Simulation summary

Crystal  Case  Functional  Result
gaseous Ir(acac)3  from the crystal with space group P21/c, 4 formula units per primitive cell, hypothetical packing copied from the Cr analogue  rev-vdW-DF2  total dipole moment μ_tot 0.02 D; lowest harmonic vibrational wavenumber 32 cm-1; mean Ir–O bond distance 2.017 Å
gaseous HfPh(OMe)3  name: trimethoxo(phenyl)hafnium  ωB97M-V without VV10//ωB97X-D3(BJ)  μ_tot 2.08 D
neutral K atom interacting with a neutral Pb atom in vacuum  lowest state found, positive when the dipole vector (− to +) points toward Pb  scalar-relativistic r²SCAN  μ(R = 0.7 Å) -2.26 D; μ(R = 0.8 Å) -1.46 D; μ(R = 0.9 Å) -2.86 D; μ(R = 1 Å) -3.72 D; μ(R = 1.1 Å) -4.72 D; μ(R = 1.2 Å) -5.60 D
gaseous Zr(SiH3)(OMe)3  -  PBE0-D3(BJ)  molecular dipole 4.26 D; HOMO level -6.47 eV; computed H-L gap 5.88 eV; ZPVE 388.2 kJ mol⁻¹; S° at T = 298 K 532 J/(mol K); harmonic wavenumber of the strongest infrared band 1204 cm-1
neutral I atom interacting with a neutral Re atom in vacuum  lowest state found, positive when the dipole vector (− to +) points toward Re  scalar-relativistic r²SCAN  μ(R = 0.9 Å) -4.19 D; μ(R = 1 Å) -3.20 D; μ(R = 1.1 Å) -2.14 D; μ(R = 1.2 Å) -1.50 D; μ(R = 1.3 Å) -1.58 D; μ(R = 1.4 Å) -0.76 D
gaseous Sn(OtBu)4  name: tetrakis(tert-butoxo)tin  ωB97M-V without VV10//ωB97X-D3(BJ)  μ_tot 0.01 D
gaseous Ti(C5H4tBu)2Cl2  from the crystal with space group P21, 2 formula units per primitive cell  rev-vdW-DF2  total dipole moment μ_tot 4.62 D; mean Ti–Cl bond distance 2.330 Å; mean Ti–C bond distance 2.421 Å
gaseous Al(CH3)Cl2  -  ωB97X-D3(BJ)  μ_tot 2.13 D
gaseous IrH(PF3)4  -  PBE0-D3(BJ)  magnitude of the electric dipole moment, μ 0.45 D; HOMO energy -7.84 eV; computed H-L gap 7.06 eV; zero-point vibrational energy 134.9 kJ mol⁻¹; standard-state entropy at 298 K 626 J/(mol K)
gaseous [Ag(iPr-fmd)]2  iPr-fmd: N,N'-diisopropylformamidinato  PBE0-D3(BJ)  molecular dipole 0.00 D; HOMO level -5.43 eV; computed H-L gap 5.21 eV; ZPVE 1139.0 kJ mol⁻¹; S° at T = 298 K 722 J/(mol K); harmonic wavenumber of the strongest infrared band 1676 cm-1
neutral Zn atom interacting with a neutral Mo atom in vacuum  lowest state found, positive when the dipole vector (− to +) points toward Mo  scalar-relativistic r²SCAN  μ(R = 1.3 Å) 4.26 D; μ(R = 1.4 Å) 3.95 D; μ(R = 1.5 Å) 2.66 D; μ(R = 1.6 Å) 2.51 D; μ(R = 1.8 Å) 0.38 D; μ(R = 2 Å) 0.48 D
gaseous SnH3I  name: trihydridoiodotin  ωB97M-V without VV10//ωB97X-D3(BJ)  μ_tot 1.88 D
gaseous Fe(C4H6)(CO)3  C4H6: butadiene  PBE0-D3(BJ)  molecular dipole 2.17 D; HOMO level -6.85 eV; computed H-L gap 6.23 eV; ZPVE 304.5 kJ mol⁻¹; S° at T = 298 K 426 J/(mol K); harmonic wavenumber of the strongest infrared band 2101 cm-1
gaseous SiCl4(NMe3)  -  PBE0-D3(BJ)  molecular dipole 1.49 D; HOMO level -6.45 eV; computed H-L gap 5.66 eV; ZPVE 338.5 kJ mol⁻¹; S° at T = 298 K 476 J/(mol K); harmonic wavenumber of the strongest infrared band 621 cm-1
gaseous AsOCl  name: chlorooxoarsenic  ωB97M-V without VV10//ωB97X-D3(BJ)  μ_tot 2.86 D
gaseous GeMe3(OPh)  name: trimethyl(phenoxy)germane  ωB97M-V without VV10//ωB97X-D3(BJ)  μ_tot 2.16 D